{"formula": "AsBr₆CuTl", "sg": "C2, monoclinic", "xc": "r2SCAN+rVV10 shifted to the HSE06 gap", "refractive index at 589 nm (at 37° from a)": 2.31, "refractive index at 589 nm (at 52° from c)": 2.49, "refractive index at 589 nm (at 17° from b)": 2.61}
{"formula": "Na₂O₈PWY", "sg": "Ibca, orthorhombic", "xc": "r2SCAN shifted to the HSE06 gap", "refractive index at 589 nm (along a)": 1.71, "refractive index at 589 nm (along b)": 1.75, "refractive index at 589 nm (along c)": 1.71}
{"formula": "KTl2USe4", "sg": "P2/m", "xc": "r2SCAN+rVV10 shifted to the HSE06 gap", "refractive index at 589 nm (nearly perpendicular to the bc plane)": 2.87, "refractive index at 589 nm (along b)": 3.26, "refractive index at 589 nm (at 6° from c)": 3.42}
{"formula": "Br₈CsGe₂La", "sg": "P1̄, triclinic", "xc": "r2SCAN+rVV10 shifted to the HSE06 gap", "refractive index at 589 nm (at 43° from a)": 1.94, "refractive index at 589 nm (at 9° from c)": 2.04, "refractive index at 589 nm (at 42° from b)": 2.14}
{"formula": "C₁₀H₈N₄", "sg": "P1̄, triclinic", "xc": "r2SCAN+rVV10 shifted to the HSE06 gap", "refractive index at 589 nm (at 25° from a)": 1.51, "refractive index at 589 nm (at 35° from b)": 1.93, "refractive index at 589 nm (at 28° from c)": 2.29}
{"formula": "Ba₃Br₂O₅W", "sg": "Cmcm, orthorhombic", "xc": "r2SCAN shifted to the HSE06 gap", "refractive index at 589 nm (along a)": 1.91, "refractive index at 589 nm (along b)": 1.88, "refractive index at 589 nm (along c)": 1.92}
{"formula": "CuF₆PdSr", "sg": "P312, trigonal", "xc": "r2SCAN shifted to the HSE06 gap", "refractive index at 589 nm (across c)": 1.54, "refractive index at 589 nm (along c)": 1.50}
{"formula": "AgGaMgTe₃", "sg": "Cm, monoclinic", "xc": "r2SCAN+rVV10 shifted to the HSE06 gap", "refractive index at 589 nm (along b)": 2.78, "refractive index at 589 nm (along a)": 3.11, "refractive index at 589 nm (perpendicular to the ab plane)": 3.25}
{"formula": "BaScF5", "sg": "Immm", "xc": "r2SCAN shifted to the HSE06 gap", "refractive index at 589 nm (along a)": 1.42, "refractive index at 589 nm (along b)": 1.42, "refractive index at 589 nm (along c)": 1.45}
{"formula": "CrKO₄Tl", "sg": "Cmcm, orthorhombic", "xc": "r2SCAN shifted to the HSE06 gap", "refractive index at 589 nm (along a)": 2.26, "refractive index at 589 nm (along b)": 2.20, "refractive index at 589 nm (along c)": 2.16}
{"formula": "BrPoSc", "sg": "Pmmn, orthorhombic", "xc": "r2SCAN+rVV10 shifted to the HSE06 gap", "refractive index at 589 nm (along a)": 3.66, "refractive index at 589 nm (along b)": 3.82, "refractive index at 589 nm (along c)": 2.86}
{"formula": "CeCl₈CuRb₂", "sg": "P1̄, triclinic", "xc": "r2SCAN+rVV10 shifted to the HSE06 gap", "refractive index at 589 nm (at 18° from a)": 1.76, "refractive index at 589 nm (at 35° from b)": 1.88, "refractive index at 589 nm (nearly perpendicular to the ab plane)": 1.96}